First-principles data

According to r2SCAN+rVV10, Ba2AlSbTe2 in Pnma, orthorhombic has a ΔE_f of -1.40 eV atom⁻¹.
According to r2SCAN+rVV10, a (112)-oriented Hg2ScIn3Sn2S12 surface in C2/m, monoclinic has a surface energy per unit area of 0.46 J m-2.
At the r2SCAN level, Rh2HfSn in I4/mmm, tetragonal (face: (1 1 2)) shows a surface energy of the most stable (112) termination of 1.04 J m-2 and an electron work function ϕ of the (112) facet in its energetically favoured termination of 4.61 eV.
At the r2SCAN+rVV10 level, a (01-18)-oriented CuPt-type GaSb0.5As0.5 surface shows a surface energy per unit area of 0.72 J m-2.
According to r2SCAN, a (111)-oriented MgAg3 surface in I4/mmm, tetragonal has a work function φ of 4.10 eV.
According to r2SCAN, Y2O(SeO3)2 in I4/m, tetragonal has a compression modulus of 20 GPa.
At the r2SCAN0 level, MnAl7F24 in P-1, triclinic shows a theoretical energy gap of 5.04 eV.
According to r2SCAN+U, Mn3Si2O(PO4)6 in R-3c has a mean atomic volume of 12.7 Å^3/atom.
At the PBE0 level, Ca5La2Ti8O24 in Pm shows a ΔE_f of -3.33 eV atom⁻¹.
At the r2SCAN level, a (10-10)-oriented Mn2Au2OS3 surface in P3m1, trigonal shows a surface energy per unit area of 0.31 J m-2.
At the r2SCAN level, Zn7Al22O40 in P1, triclinic shows a ΔE_f of -2.99 eV atom⁻¹.
According to r2SCAN, the (1-10) surface of Ca12Ga8Al3Si12AsN36 in P1 has a surface energy per unit area of 1.75 J m-2.
At the RPBE level, a (001)-oriented ordered LaGe0.5Si0.5 surface in P21/m, monoclinic shows a RPBE molecular adsorption energy of N2 of -0.38 eV.
According to r2SCAN+rVV10, a (101)-oriented (N2O)(SO2F2)3 surface in P1, triclinic has a surface energy per unit area of 0.10 J m-2.
At the HSE06+D3 level, Ti6BS13Cl in R3 shows a ΔE_f of -1.26 eV atom⁻¹.
According to r2SCAN, Hf2Ge2SbTe in P4mm has a compression modulus of 102 GPa.